Ba3Zr2PbO9 (space group P-3m1), point defect Bi_Zr, site fraction 1/6 by DFT-PBEsol => ΔE_sub 8.11 eV
InGa4P5 (space group R3m), (11-20) face, 5.9 Å thick layer by HISS => computed lowest direct band-gap energy E_dir 1.554 eV
Hf4RuRh3 (space group I4/mmm), (1 0 0) face, 11.3 Å thick layer by DFT-HSE06 => density of states within about 0.2 eV of the Fermi energy 0.442 states/eV per atom
MoNiAs (space group P-62m), (10-10) surface, 15.5 Å film by DFT-PBEsol => surface energy σ 2.05 J/m²